Mg2CdO3 [Immm], -1.5% biaxial strain in the (001) plane by optB88-vdW => calculated direct gap Eg,dir 2.458 eV
LaYGa2O6 [R32], at 5 GPa by PBEsol => calculated direct gap Eg,dir 3.735 eV
ordered Zr0.5Ti0.5S2 [P2_12_12] by r2SCAN+rVV10 => calculated direct gap Eg,dir 0.664 eV
TiGe [F-43m] by HSE06 (remark: doubtful: the step to a band edge, which was taken from another method's bands, may not hold here) => calculated direct gap Eg,dir 0.736 eV
ordered Hf0.5Ti0.5O2 [P-4m2], at 3 GPa by GLLB-SC => calculated direct gap Eg,dir 4.464 eV
SrCaPbTiO6 [I-4] by PBE => calculated direct gap Eg,dir 1.827 eV
InGaAlN3 [P3m1], +1.5% biaxial strain in the (0001) plane by HSE06@PBE => calculated direct gap Eg,dir 1.645 eV
famatinite Ga0.75Al0.25As by PBEsol+D3 => calculated direct gap Eg,dir 0.898 eV; vs measured: Ga0.75Al0.25As (alloy, F-43m): band gap 1.81 eV (film, 300 K, direct, reflectivity)
BaSrTiSnO6 [F-43m], -4.5% biaxial strain in the (001) plane by HSE06+D3(BJ)-ATM => calculated direct gap Eg,dir 5.187 eV
cubic RbPbCl3, at 1 GPa by revPBE => calculated direct gap Eg,dir 2.044 eV
rock-salt BaS [Fm-3m], +1.5% biaxial strain in the (001) plane, other dimensions held by WC => calculated direct gap Eg,dir 2.360 eV; vs measured: unstrained BaS (NaCl type, Fm-3m): smallest direct gap 3.94 eV (single crystal, 2 K, direct gap at X point)
BaSi6N8 [Imm2] by HSE06@PBE => calculated direct gap Eg,dir 5.006 eV
cubic HfO2 [Fm-3m] by HSE06@PBE => calculated direct gap Eg,dir 5.558 eV; vs measured: HfO2 (phase not stated): smallest direct gap 5.9 eV
WCrS2Se2 [P3m1], -1% biaxial strain in the (0001) plane by HSE06 => calculated direct gap Eg,dir 1.050 eV
ordered Ge0.25Si0.75O2 [C2/m], +1% biaxial strain in the (100) plane by HSE06@PBE => calculated direct gap Eg,dir 5.712 eV
ordered In0.5Sc0.5N [C2/m], on the lattice of YScN2 by PBE => calculated direct gap Eg,dir 1.047 eV
SnHfO3 [R-3], -1.5% biaxial strain in the (0001) plane by HSE06 => calculated direct gap Eg,dir 4.016 eV
ordered Ge0.9Si0.1 [R3m], -2.4% biaxial strain in the (0001) plane by mBJ => calculated direct gap Eg,dir 1.198 eV
Sb, sheet by HSE06@PBE => calculated direct gap Eg,dir 2.212 eV
Sn2PtS3Se3 [Cm], +1.6% biaxial strain in the (001) plane by HSE06@PBE => calculated direct gap Eg,dir 1.728 eV
CsAlH4 [I-4m2] by LDA => calculated direct gap Eg,dir 4.027 eV
GaN, +3% biaxial strain in the (0001) plane, other dimensions held by GW (G0W0 from PBE) => calculated direct gap Eg,dir 2.543 eV; vs measured: unstrained GaN (P63mc): band gap 3.3 eV (298 K)
SrLaGaO4 [I4mm], -1.5% biaxial strain in the (110) plane by PBEsol => calculated direct gap Eg,dir 3.438 eV
orthorhombic BaTiO3 by HSEsol => calculated direct gap Eg,dir 3.706 eV; vs measured: BaTiO3 (P4mm): smallest direct gap 3.05 eV (298 K, optical absorption)